Si3Ge (P-4m2) with Sb on 3.12% of the Ge sites (3.8×10²⁰ cm⁻³), ordered alloy, periodic array of neutral dopants, at the undoped r2SCAN lattice, no spin-orbit coupling | HSE06 on r2SCAN geometries (remark: this method missed its lab check) | cc component of the optical mass tensor for undoped host bands rigidly filled to the same electron density 0.350 m0 | m<sub>opt</sub>,⊥c (undoped host, RBA, matched electron concentration) 0.470 m0
SnO2 (P42/mnm) with Nb on 2.08% of the Sn sites (5.7×10²⁰ cm⁻³), periodic array of neutral dopants, at the undoped r2SCAN lattice, no spin-orbit coupling | r²SCAN (remark: the same calculation in HSE06 missed its lab check; dopant states pin the Fermi level, so the carrier count is an estimate) | cc component of the optical mass tensor for undoped host bands rigidly filled to the same electron density 0.296 m0 | m<sub>opt</sub>,⊥c (undoped host, RBA, matched electron concentration) 0.359 m0
InGaZnO<sub>4</sub> (R3m) doped with antimony to 7.7×10²⁰ atoms/cm³ (6.25% of the zinc sites), layered Ga/Zn ordering, periodically repeated neutral impurities of C<sub>s</sub> symmetry, r2SCAN lattice of the pure host crystal, spin-orbit coupling not included | LAK on r2SCAN geometries (remark: the same calculation in HSE06 missed its lab check) | cc component of the optical mass tensor for undoped host bands rigidly filled to the same electron density 0.400 m0 | m<sub>opt</sub>,⊥c (undoped host, RBA, matched electron concentration) 0.391 m0
Zr-doped ZnO (P63mc, 1.39% of Zn sites substituted, 5.9×10²⁰ cm⁻³), periodic neutral impurities, r2SCAN lattice of the undoped host, spin-orbit coupling neglected | LAK on r2SCAN geometries (remark: the same calculation in HSE06 missed its lab check) | cc component of the optical mass tensor for undoped host bands rigidly filled to the same electron density 0.458 m0 | m<sub>opt</sub>,⊥c (undoped host, RBA, matched electron concentration) 0.475 m0
InGaZnO<sub>4</sub> (R3m) doped with titanium to 4.9×10²⁰ atoms/cm³ (4% of the gallium sites), crystalline, separate Ga and Zn layers, periodic dopants (q = 0), undoped r2SCAN cell, w/o SOC | TASK on r2SCAN geometries (remark: the same calculation in HSE06 missed its lab check) | cc component of the optical mass tensor for undoped host bands rigidly filled to the same electron density 0.376 m0 | m<sub>opt</sub>,⊥c (undoped host, RBA, matched electron concentration) 0.366 m0
R3m InGaZnO<sub>4</sub> with 11.1% of the Zn atoms replaced by Zr (1.4×10²¹ cm⁻³), crystalline, separate Ga and Zn layers, periodic dopants (q = 0), undoped r2SCAN cell, w/o SOC | LAK on r2SCAN geometries (remark: the same calculation in HSE06 missed its lab check) | cc component of the optical mass tensor for undoped host bands rigidly filled to the same electron density 0.957 m0 | m<sub>opt</sub>,⊥c (undoped host, RBA, matched electron concentration) 0.535 m0
heavily aluminum-doped Si<sub>3</sub>Ge (P-4m2) with 4.17% silicon-site substitution (1.5×10²¹ cm⁻³), ordered alloy, periodic array of neutral dopants, site beside 2 Si and 2 Ge, at the undoped r2SCAN lattice, site symmetry mm2, no spin-orbit coupling | r²SCAN (remark: the same calculation in HSE06 missed its lab check; another form is close in energy, and other methods may prefer it) | optical effective mass along c of the undoped host in the rigid-band approximation at the same hole concentration 0.374 m0 | Drude optical mass transverse to c for the rigid valence bands of the undoped host with the same number of holes 0.373 m0
ZnO (P63mc) with Al on 2.78% of the Zn sites (1.2×10²¹ cm⁻³), periodic array of neutral dopants, at the undoped r2SCAN lattice, no spin-orbit coupling | TASK on r2SCAN geometries (remark: the same calculation in HSE06 missed its lab check) | cc component of the optical mass tensor for undoped host bands rigidly filled to the same electron density 0.447 m0 | m<sub>opt</sub>,⊥c (undoped host, RBA, matched electron concentration) 0.467 m0
H-doped ZnO (P63mc, 2.08% of O sites substituted, 8.8×10²⁰ cm⁻³), periodic dopant array, charge state q = 0, cell fixed to the undoped r2SCAN lattice, local symmetry 3m, no SOC | TASK on r2SCAN geometries (remark: the same calculation in HSE06 missed its lab check; another form is close in energy, and other methods may prefer it) | cc component of the optical mass tensor for undoped host bands rigidly filled to the same electron density 0.420 m0 | m<sub>opt</sub>,⊥c (undoped host, RBA, matched electron concentration) 0.439 m0
4H-SiC (P63mc) with N on 2.78% of the C sites (1.3×10²¹ cm⁻³), periodic array of neutral dopants, site beside 4 Si (hexagonal), at the undoped r2SCAN lattice, site symmetry 3m, no spin-orbit coupling | r²SCAN (remark: the same calculation in HSE06 missed its lab check; another form is close in energy, and other methods may prefer it) | cc component of the optical mass tensor for undoped host bands rigidly filled to the same electron density 0.694 m0 | m<sub>opt</sub>,⊥c (undoped host, RBA, matched electron concentration) 0.376 m0
2H-phase MoSe<sub>2</sub> (P63/mmc) with 4.17% Ta-for-Mo substitution (dopant concentration 6.7×10²⁰ cm⁻³), layered bulk, neutral dopants in a periodic supercell, undoped r2SCAN+rVV10 lattice parameters, without SOC | HSE06 on r2SCAN+rVV10 geometries (remark: this method missed its lab check) | optical effective mass along c of the undoped host in the rigid-band approximation at the same hole concentration 1.23 m0 | Drude optical mass transverse to c for the rigid valence bands of the undoped host with the same number of holes 0.806 m0
2H-phase MoSe<sub>2</sub> (P63/mmc) with 1.56% As-for-Se substitution (dopant concentration 5.0×10²⁰ cm⁻³), layered bulk, neutral dopants in a periodic supercell, undoped r2SCAN+rVV10 lattice parameters, without SOC | TASK on r2SCAN+rVV10 geometries (remark: the same calculation in HSE06 missed its lab check) | optical effective mass along c of the undoped host in the rigid-band approximation at the same hole concentration 1.30 m0 | Drude optical mass transverse to c for the rigid valence bands of the undoped host with the same number of holes 0.833 m0